DFT results

TASK predicts that an O vacancy near the interface of amorphous HfO2 on single-layer WSe2 (within a-HfO2, 4.2 Å beyond interface 2, first shell of 3 Hf) (remark: one site in one model; shallow levels aren't counted; a nearby site is lower; a lower state of another sort isn't counted; a lower structure may be missing) has a stable charge across the gap of monolayer WSe2 of 2 e.
TASK gives an O dangling bond (backed by two Al) near the interface of amorphous Al2O3 on monolayer WSe2 (1.5 Å into the amorphous Al2O3 from interface 1) (remark: one site in one model; shallow levels aren't counted; a metastable neutral radical may be missing) a stable charge across the gap of monolayer WSe2 of -1 e.